Computed values

## La₂FeCoO₆ (R3̄)
PET-OMat-S (machine-learned potential) results
remark: doubtful: the cell and its end members may not have kept one structure
mixing enthalpy with respect to R3̄c LaCoO₃ and R3̄c LaFeO₃: -16.93 meV atom⁻¹